Task: estimate the MACE-MPA-0 (machine-learned potential) result for Ga3InP3Sb in Amm2.
Answer: G_VRH 33.50 GPa, E_VRH 86.35 GPa, Poisson's ratio (Voigt–Reuss–Hill average) 0.289, Vickers hardness H_V from an empirical formula 5.059 GPa, isotropic aggregate V_P 4.954 km/s and transverse elastic wave velocity in the polycrystal 2.700 km/s

Q: What does r²SCAN give for RbCl in R3m?
A: The G_VRH is 7.66 GPa, the E_VRH is 19.93 GPa, the total energy with respect to the NaCl-type structure is 24.20 meV atom⁻¹, the Poisson's ratio (Voigt–Reuss–Hill average) is 0.300 and the isotropic aggregate V_P is 3.105 km/s.
Experimentally, RbCl (Fm-3m) has a shear modulus of 7.8 GPa and a Young's modulus of 19 GPa (polycrystal, 298 K). Experimentally, RbCl (NaCl structure, Fm-3m) has a longitudinal speed of sound of 3.093 km/s (polycrystal, derived from elastic constants and density, VRH average). Experimentally, RbCl (rock salt, Fm-3m) has a Poisson's ratio of 0.296 (300 K, Hill average of single-crystal elastic constants, resonance).

Task: estimate the PET-OMat-S (machine-learned potential) result for Au4Cu in I4/mmm.
Answer: G_VRH 14.03 GPa, E_VRH 40.67 GPa, elastic stiffness coefficient c11 144.5 GPa, elastic stiffness coefficient c12 123.5 GPa, elastic stiffness coefficient c13 130.8 GPa and elastic stiffness coefficient c33 141.7 GPa

Task: estimate the GGA-PBEsol result for AgGaTe3Zn in Cm.
Answer: G_VRH 19.41 GPa, E_VRH 51.42 GPa, Poisson's ratio (Voigt–Reuss–Hill average) 0.324, isotropic aggregate V_P 3.550 km/s, transverse elastic wave velocity in the polycrystal 1.810 km/s and Debye temperature from elastic wave velocities 196.0 K

Q: What does MACE-MPA-0 (machine-learned potential) give for AgBi3O6 in P2/m?
A: The G_VRH is 23.89 GPa, the E_VRH is 65.22 GPa, the Poisson's ratio (Voigt–Reuss–Hill average) is 0.365, the isotropic aggregate V_P is 3.607 km/s, the transverse elastic wave velocity in the polycrystal is 1.664 km/s and the Debye temperature from elastic wave velocities is 221.5 K.

Q: What does r²SCAN give for cinnabar (mercury sulfide) in P3_221?
A: The G_VRH is 11.23 GPa, the E_VRH is 27.78 GPa, the elastic stiffness coefficient c11 is 29.25 GPa, the elastic stiffness coefficient c12 is 7.59 GPa, the elastic stiffness coefficient c13 is 11.67 GPa and the elastic stiffness coefficient c33 is 42.13 GPa.
In the lab, it shows a C11 of 35.36 GPa (cinnabar, single crystal), a C12 of 7.02 GPa (cinnabar, single crystal), a C13 of 8.66 GPa (cinnabar, single crystal) and a C33 of 48.6 GPa (α (cinnabar)).

Q: What does EAM (force field) give for Ag3Cu in I4/mmm?
A: The G_VRH is 35.78 GPa, the E_VRH is 97.46 GPa, the elastic stiffness coefficient c11 is 142.0 GPa, the elastic stiffness coefficient c12 is 108.6 GPa, the elastic stiffness coefficient c13 is 103.5 GPa and the elastic stiffness coefficient c33 is 144.2 GPa.

Task: estimate the SevenNet-l3i5 (machine-learned potential) result for AlFe2MoN in P4/mmm.
Answer: G_VRH 79.12 GPa, E_VRH 215.9 GPa, elastic stiffness coefficient c11 377.9 GPa, elastic stiffness coefficient c12 293.3 GPa, elastic stiffness coefficient c13 172.0 GPa and elastic stiffness coefficient c33 380.0 GPa

Task: estimate the GGA-PBEsol result for In4P2NSb in Pmm2.
Answer: G_VRH 28.42 GPa, E_VRH 74.57 GPa, highest Gamma-point phonon wavenumber of the calculated cell 478.2 cm^-1, energy of mixing ΔE_mix (reference states: In4N3Sb and In4P3Sb, both in space group Pmm2) 31.05 meV atom⁻¹, Poisson's ratio (Voigt–Reuss–Hill average) 0.312 and Vickers hardness H_V from an empirical formula 4.291 GPa

Q: What does GGA-PBEsol give for Hg5MgS2Te4 in P3m1?
A: The G_VRH is 13.01 GPa, the E_VRH is 35.52 GPa, the elastic stiffness coefficient c11 is 65.79 GPa, the elastic stiffness coefficient c12 is 34.46 GPa, the elastic stiffness coefficient c13 is 30.45 GPa and the elastic stiffness coefficient c33 is 72.97 GPa.

Task: estimate the Stillinger-Weber (force field) result for Se2TeZn3 in P3m1.
Answer: G_VRH 32.40 GPa, E_VRH 85.30 GPa, elastic stiffness coefficient c11 140.8 GPa, elastic stiffness coefficient c12 65.50 GPa, elastic stiffness coefficient c13 46.76 GPa and elastic stiffness coefficient c33 107.9 GPa

Q: What does MACE-MPA-0+D3(BJ) (machine-learned potential) give for AlAsAu2S4 in P1?
A: The G_VRH is 9.83 GPa, the E_VRH is 25.94 GPa, the highest Gamma-point phonon wavenumber of the calculated cell is 452.5 cm^-1, the Poisson's ratio (Voigt–Reuss–Hill average) is 0.319, the isotropic aggregate V_P is 2.528 km/s and the transverse elastic wave velocity in the polycrystal is 1.303 km/s.

Q: What does PET-MAD-S 1.6 (machine-learned potential) give for CZnZr2 in R-3m?
A: The G_VRH is 70.31 GPa, the E_VRH is 170.0 GPa, the elastic stiffness coefficient c11 is 250.1 GPa, the elastic stiffness coefficient c12 is 49.00 GPa, the elastic stiffness coefficient c13 is 55.54 GPa and the elastic stiffness coefficient c33 is 112.6 GPa.

Task: estimate the PET-OMat-S (machine-learned potential) result for Sn2SiGe2 in Cm.
Answer: G_VRH 31.44 GPa, E_VRH 77.59 GPa, Poisson's ratio (Voigt–Reuss–Hill average) 0.234, Vickers hardness H_V from an empirical formula 4.747 GPa, isotropic aggregate V_P 4.291 km/s and transverse elastic wave velocity in the polycrystal 2.529 km/s

Q: What does PET-MAD-S 1.6 (machine-learned potential) give for Cu2I4Zn in I-42m?
A: The G_VRH is 12.51 GPa, the E_VRH is 31.99 GPa, the elastic stiffness coefficient c11 is 32.86 GPa, the elastic stiffness coefficient c12 is 17.65 GPa, the elastic stiffness coefficient c13 is 20.24 GPa and the elastic stiffness coefficient c33 is 35.48 GPa.

Task: estimate the MACE-MPA-0+D3(BJ) (machine-learned potential) result for C6N6O3 in P63/m.
Answer: G_VRH 5.71 GPa, E_VRH 15.27 GPa, elastic stiffness coefficient c11 26.86 GPa, elastic stiffness coefficient c12 6.99 GPa, elastic stiffness coefficient c13 11.82 GPa and elastic stiffness coefficient c33 25.88 GPa

Q: What does GGA-PBEsol give for CuIn2SbSe2 in I-4m2?
A: The G_VRH is 19.69 GPa, the E_VRH is 52.64 GPa, the elastic stiffness coefficient c11 is 89.15 GPa, the elastic stiffness coefficient c12 is 30.63 GPa, the elastic stiffness coefficient c13 is 45.34 GPa and the elastic stiffness coefficient c33 is 64.74 GPa.

Q: What does PET-OMat-S (machine-learned potential) give for AlNiSn in F-43m?
A: The G_VRH is 37.91 GPa, the E_VRH is 101.2 GPa, the elastic stiffness coefficient c11 is 154.8 GPa, the elastic stiffness coefficient c12 is 75.90 GPa, the elastic stiffness coefficient c44 is 36.91 GPa and the Poisson's ratio (Voigt–Reuss–Hill average) is 0.335.

Q: What does MACE-MPA-0 (machine-learned potential) give for Ag2BaMg in R-3m?
A: The G_VRH is 14.71 GPa, the E_VRH is 36.91 GPa, the elastic stiffness coefficient c11 is 57.64 GPa, the elastic stiffness coefficient c12 is 21.90 GPa, the elastic stiffness coefficient c13 is 9.76 GPa and the elastic stiffness coefficient c33 is 36.85 GPa.

Q: What does PET-MAD-S 1.6 (machine-learned potential) give for Ge8S3Se4Te in R3m?
A: The G_VRH is 21.52 GPa, the E_VRH is 52.41 GPa, the elastic stiffness coefficient c11 is 84.02 GPa, the elastic stiffness coefficient c12 is 24.36 GPa, the elastic stiffness coefficient c13 is 24.03 GPa and the elastic stiffness coefficient c33 is 24.49 GPa.

Task: estimate the PET-OMAD-S (machine-learned potential) result for CaGePRh2 in I4mm.
Answer: G_VRH 63.93 GPa, E_VRH 162.8 GPa, elastic stiffness coefficient c11 209.3 GPa, elastic stiffness coefficient c12 88.46 GPa, elastic stiffness coefficient c13 79.93 GPa and elastic stiffness coefficient c33 169.9 GPa

Task: estimate the SevenNet-l3i5 (machine-learned potential) result for N2O8SnSr in C2/m (remark: doubtful: the cell is unstable against strain in DFT).
Answer: G_VRH 28.93 GPa, E_VRH 76.87 GPa, Poisson's ratio (Voigt–Reuss–Hill average) 0.329, isotropic aggregate V_P 5.327 km/s, transverse elastic wave velocity in the polycrystal 2.692 km/s and Debye temperature from elastic wave velocities 386.5 K

Task: estimate the PET-OMat-S (machine-learned potential) result for Al2Ga2Sb3P in Cmm2.
Answer: G_VRH 31.01 GPa, E_VRH 77.55 GPa, highest Gamma-point phonon wavenumber of the calculated cell 357.6 cm^-1, energy of mixing ΔE_mix (reference states: Ga4Sb3P and Al4Sb3P, both in space group P-43m) 1.143 meV atom⁻¹, Poisson's ratio (Voigt–Reuss–Hill average) 0.250 and Vickers hardness H_V from an empirical formula 4.682 GPa

Q: What does PET-MAD-S 1.6 (machine-learned potential) give for RbZn5 in P6/mmm?
A: The G_VRH is 16.41 GPa, the E_VRH is 43.48 GPa, the elastic stiffness coefficient c11 is 51.69 GPa, the elastic stiffness coefficient c12 is 24.91 GPa, the elastic stiffness coefficient c13 is 42.59 GPa and the elastic stiffness coefficient c33 is 82.27 GPa.